First-principles data

SrNi4Sn2 in I4/mcm, neutral Sn vacancy, Sn-rich; r²SCAN (remark: ends as Ni on Sn's site, 4.2 Å from a vacancy of Ni); ΔE_f 2.25 eV
calcium copper rhodium oxide CaCuRhO₄ in C2/c; r2SCAN+U; density of states at the Fermi level 0.05 per eV per atom; unrenormalized Sommerfeld coefficient γ_0 0.91 mJ/(mol K²)
Li2V2F7 in P-1; r2SCAN + spin-orbit coupling; MAE density 0.015 MJ/m³; magnetic anisotropy energy (MAE) 0.0066 meV per magnetic atom
Hf₂Ta₃Ir intermetallic in P6₃/mmc; r²SCAN; Ta-site field-gradient asymmetry parameter 0.81
ordered Mg₀.₅Zn₀.₅Se in P3m1, Mn substituting for Mg, optimal growth conditions for forming the defect; r2SCAN+rVV10 with HSE06 band edges (remark: further charges may be stable); ΔH_f (E_F = E_VBM + E_g/2) 0.04 eV
Ba12Au6Sn in Im-3; r²SCAN; Au quadrupolar coupling constant C_Q (absolute value) 302 MHz; maximum gold nuclear quadrupole resonance (NQR) frequency 170 MHz; electric field gradient (EFG) V_zz at tin nuclei -0.45 ×10²¹ V/m²; Sn-site field-gradient asymmetry parameter 0.34
c-Hf₃N₄, Ta substituting for Hf, in equilibrium with the host's decomposition products; r2SCAN with HSE06 band edges (remark: further charges may be stable); ΔH_f (E_F = E_VBM + E_g/2) 0.54 eV
sodium tantalum nitride NaTa₃N₅ in Cmcm; HSE06 + spin-orbit coupling; intrinsic Seebeck coefficient at 300 K 4 μV/K
CrAu₄ intermetallic in I4/m; r²SCAN; Au quadrupolar coupling constant C_Q (absolute value) 37.6 MHz; maximum gold nuclear quadrupole resonance (NQR) frequency 20.5 MHz
ZrMo2O8 in C2/m, Al on Zr's site, in the growth that favours it most; r2SCAN+rVV10 with HSE06 band edges (remark: further charges may be stable); defect formation energy of the +3 charge state for E_F at the valence band edge -1.00 eV; defect formation energy of the +2 charge state for E_F at the valence band edge 0.07 eV
Fm-3m PbS(100) on P-3m1 Ag2BaS2(10-11); r2SCAN+rVV10 with HSE06 band edges (remark: this method missed its lab check); CBO (film relative to the substrate) -0.96 eV
CrNi₃Pd₁₂ intermetallic in P4/mmm; r2SCAN + spin-orbit coupling; MAE density -0.23 MJ/m³; magnetic anisotropy energy (MAE) -0.081 meV per magnetic atom
Ag4TeO5 in C2/c; GW (G₀W₀@HSE06); calculated energy band gap 1.65 eV
HfRh₂Pt₈ intermetallic in C2/m; r²SCAN; Hf-site field-gradient asymmetry parameter 0.05; Rh-site field-gradient asymmetry parameter 0.82
nickel cobalt palladium selenide Ni₄CoPdSe₈ in F4̄3m; r²SCAN; mean spins by Hirshfeld partitioning (Co) 1.96 μB
manganese gold bromide MnAuBr₄ in P1̄; r2SCAN+U+rVV10; effective mass of electrons at an angle of 6° to [111] 0.35 m_0; effective mass of electrons at an angle of 9° to [111̄] 6.7 m_0; electron effective mass along [11̄0] 13 m_0
MgCN₂ in P6₃/mmc, calculated at 600 K; r²SCAN; phononic part of the thermal conductivity for heat flow along the crystallographic a axis 12 W/mK; lattice thermal conductivity along the b axis 12 W/mK; κ_ph ∥ c 12 W/mK
Cr₂Pd₆Au intermetallic in Fmmm; r²SCAN; Au quadrupolar coupling constant C_Q (absolute value) 116 MHz; maximum gold nuclear quadrupole resonance (NQR) frequency 58.4 MHz
MoCrIr2 in Pmm2; r2SCAN + spin-orbit coupling; MAE density 1.55 MJ/m³; magnetic anisotropy energy (MAE) 0.55 meV per magnetic atom
CrRh6Zn in P4/mmm; r2SCAN + spin-orbit coupling; orbital magnetic moment of chromium with spins along c 0.020 Bohr magnetons; Cr orbital magnetic moment (spin quantization axis along a) 0.017 Bohr magnetons
CaCo₂In₅ intermetallic in Immm; r²SCAN; net spin moment 0.00 Bohr magnetons per atom
Ca₅AuZn₄ intermetallic in P4/mmm, 197Au Mössbauer spectroscopy; r²SCAN; Mössbauer quadrupole splitting of gold -0.54 mm/s; electric field gradient (EFG) V_zz at gold nuclei -5.13 ×10²¹ V/m²; Au-site field-gradient asymmetry parameter 0.00
La₅PtZn₂ intermetallic in Pbam; r²SCAN; electric field gradient (EFG) V_zz at platinum nuclei 36.1 ×10²¹ V/m²; Pt-site field-gradient asymmetry parameter 0.19
Al0.5625Ga0.4375As0.3125Sb0.6875/In0.1875Al0.3125Ga0.5Sb on InAs(001); HSE06 + spin-orbit coupling; CBO (second layer relative to the first layer) -0.001 eV
ZrTaFe in Imma; r2SCAN + spin-orbit coupling; MAE density 1.89 MJ/m³; magnetic anisotropy energy (MAE) 0.62 meV per magnetic atom
BiTeBr on WSeS; r2SCAN+rVV10 with HSE06 band edges; CBO (top layer relative to the bottom layer) -1.653 eV
silicon-antimony-selenium glass (5 at.% Si, 21 at.% Sb and 74 at.% Se); HSE06 (remark: a learned potential made the glass; the network and its density may be an artifact of the potential); calculated band gap excluding tail states 2.163 eV
Ca₄Ag₅Au₂ intermetallic in P2/m, 197Au Mössbauer spectroscopy; r²SCAN; Mössbauer quadrupole splitting of gold 2.66 mm/s; electric field gradient (EFG) V_zz at gold nuclei 24.8 ×10²¹ V/m²; Au-site field-gradient asymmetry parameter 0.27
CsUCl4 in C2/c; r2SCAN+U shifted to the HSE06 gap; direct-transition absorption coefficient α(589 nm) 2.2 per μm
AlSiSe in R-3m; HSE06 + spin-orbit coupling; intrinsic Seebeck coefficient at 900 K 29 μV/K
InCrF3 in C2/m; r2SCAN + spin-orbit coupling; μ_orb of Cr (spins ∥ b) -0.011 Bohr magnetons
Bi (0001) on a LaScO₃ (010) substrate; r2SCAN+rVV10 (remark: this method failed a lab check: a work of adhesion's change between two substrates); interface separation energy 0.30 J/m2